Calculated properties

| Compound | System | Functional | Remark | Result |
|---|---|---|---|---|
| thermal ALD of Ni on Ni(111) using Ni(CH2CHCH2)Cp followed by O2 and then NH3 | doses: 10 Pa for 2 s then 100 Pa for 10 s then 100 Pa for 10 s, with 5 s purges | a mean-field microkinetic model on rev-vdW-DF2 (worse than guessing on published processes) | this model missed its lab check; may miss an oxide, with no Hubbard U; the model has no sink for the precursor's carbon, so any that stays limits growth; saturation is unsure, as dense layers rebuild the surface; self-limited growth, with solid C favoured | net Ni growth per cycle at 200 °C 1.6 atoms/nm² |
| NiSi thermal ALD (Ni(CH2CHCH2)2 pulse, then SiH4 pulse, then H2 pulse) on the Ni/Si-terminated (010) face of NiSi, axes b < a < c | doses: 10 Pa for 2 s then 100 Pa for 10 s then 100 Pa for 10 s, with 5 s purges | a mean-field microkinetic model on optB88-vdW//rev-vdW-DF2 (worse than guessing on published processes) | this model missed its lab check; growth from the precursor alone may be false; the precursor already loosens a ligand as it lands; the model has no sink for the precursor's carbon, so any that stays limits growth; saturation is unsure, as dense layers rebuild the surface; unlimited, CVD-like growth from an endless supply of gas, off the film's composition, with solid C favoured | net Ni growth per cycle at 200 °C 3.6 atoms/nm²; net Si growth per cycle at 200 °C 7.3 atoms/nm²; net Ni growth per cycle at 300 °C 24 atoms/nm²; net Si growth per cycle at 300 °C 48 atoms/nm²; net Ni growth per cycle at 400 °C 5200 atoms/nm²; net Si growth per cycle at 400 °C 10000 atoms/nm² |